{"compound": "In3GaAs4", "space_group": "I4/mmm", "system": "+1.6% biaxial strain in the (001) plane", "method": "vdW-DF-C09", "near-Fermi-level density of states (DOS, window half-width ≈ 0.2 eV) [states/eV per atom]": 0.577}
{"compound": "Eu2BiSb2", "space_group": "Immm", "system": "at 1 GPa", "method": "DFT (r2SCAN)", "near-Fermi-level density of states (DOS, window half-width ≈ 0.2 eV) [states/eV per atom]": 1.314, "spin polarization near EF [%]": 76.88, "maximum site-projected spin moment [Bohr magnetons]": 6.468}
{"compound": "B20 CrSi", "system": "+1.5% biaxial strain in the (111) plane", "method": "DFT-PBEsol", "remark": "doubtful: the average over energy may be far from the value at the Fermi level itself, and can even change the other way", "near-Fermi-level density of states (DOS, window half-width ≈ 0.2 eV) [states/eV per atom]": 1.081}
{"compound": "V3RhPt4", "space_group": "Amm2", "system": "at 16 GPa", "method": "DFT-PBEsol", "near-Fermi-level density of states (DOS, window half-width ≈ 0.2 eV) [states/eV per atom]": 0.936}
{"compound": "TiCo4Al3", "space_group": "P4/mmm", "system": "+1.2% biaxial strain in the (110) plane", "method": "DFT-PBEsol", "near-Fermi-level density of states (DOS, window half-width ≈ 0.2 eV) [states/eV per atom]": 0.588, "strain energy per atom [meV atom⁻¹]": 3.380, "mean biaxial stress (tension positive) [GPa]": 4.133}
{"compound": "Cu3Co5", "space_group": "Pmm2", "system": "on the lattice of Rh3Co5", "method": "BEEF-vdW", "near-Fermi-level density of states (DOS, window half-width ≈ 0.2 eV) [states/eV per atom]": 0.945, "spin polarization near EF [%]": -67.62, "maximum site-projected spin moment [Bohr magnetons]": 1.722}